K2AuCoO4 [Pm]; LDA; net moment: 0.00 μB per atom
K2NaN9 [C2/m]; HSE06; calculated band gap: 5.53 eV
CsK2Ag3C6 [C2/m]; PBEsol (remark: doubtful: it relaxed to a cell whose proportions differ from the given one's by over 8%); hole mass (harmonic mean over directions): 0.967 m_e; shear modulus (Hill average): 13.86 GPa; Young's modulus (Hill average): 35.92 GPa; highest zone-centre vibration of the computed cell: 1976 cm⁻¹; energy of mixing from CsAgC2 and KAgC2 in the P4/mmm structure: 12.67 meV/atom; Poisson's ratio (Hill average): 0.296
ordered CsCuTe0.75Se0.25 [Cm], [100] axis strained uniaxially by -1.5%; PBEsol; volume: 38.9 Å³ per atom